Calculations on the initial uptake of bis(ethylcyclopentadienyl)ruthenium after the inhibitor butylphosphonic acid (100 Pa; a layer with a one-molecule gap in each cell wherever it stays, which leaves SiOCH with none) on Cu2O(100) with 5.6 bridging OH per nm² (a model of copper's native oxide) versus methylated amorphous SiO2 (a model of SiOCH), with 2.8 Si-CH3 and 1.4 OH per nm² (precursor at 10 Pa) with transition-state theory on r2SCAN+rVV10 (no better than guessing on published processes) (remark: this method missed its lab check on sticking probabilities; first steps on ideal surfaces, not a film's selectivity; one patch of a glass that a learned potential made; the limits are for a further step that takes 1 s or no time; the slab may have a lower form; this approach missed its lab check on selectivity; uptake on SiOCH may be too high; uptake on oxidised Cu is rough) yield a lower limit of log10 of the uptake rate on oxidized Cu over that on SiOCH at 150 °C of -17.8 and an upper estimate of the log10 relative uptake rate, surface-oxidized Cu versus SiOCH, at 150 °C of -13.8.